Sc2Ag3 (space group I4/mmm) by GGA-PBEsol -> lowest zone-centre optic mode frequency (negative when imaginary) 92.62 cm⁻¹, c-axis electron-phonon resistivity at 300 K 20.74 micro-ohm cm, EPC constant λ 0.308, mean free path le of conduction electrons at 300 K 6.638 nm
Ga4In2PSb5 (space group P3m1), +2.4% (11-20) biaxial strain, out-of-plane dimension fixed by MACE-MPA-0 (machine-learned potential) -> strain energy per atom 11.67 meV/atom, average of the two in-plane principal stresses (tension taken as positive) 2.440 GPa
TiPtAl2 (space group P4/mmm), constrained to the TiNiAl2 lattice by TM -> D(E) averaged from about 0.2 eV below to about 0.2 eV above EF 0.322 states/eV per atom, Fermi velocity averaged over the Fermi surface 4.189 10⁵ m/s
GeBiTe2Se (space group C2), +1% biaxial strain in the (001) plane by r²SCAN+rVV10 -> calculated E_gap 0.43 eV